Computed values

[Hf(C6H5O)(OH)(H2O)6]2+ in water (dodecahedral, singlet, ligand bound by 1 phenolic O; ligand, in any protonation state: phenolate) was studied in ωB97M-V/SMD//B3LYP-D4 with no outer waters, where its Wiberg bond order from Hf to the ligand's phenolic O equals 0.76, its Wiberg bond order from Hf to hydroxide equals 0.84, its lowest Wiberg bond order from Hf to water equals 0.30 and its highest Wiberg bond order from Hf to water equals 0.36.